DFT results

Compound; Symmetry; Functional; Remark; Enthalpy of formation [eV per atom]
AgAl8IrNi2Rh4; Imm2, orthorhombic; SOGGA; -; -0.78
V2Pt2Se5Te3; P3m1; OFR2; doubtful: it includes the strain energy of another functional's geometry; -0.45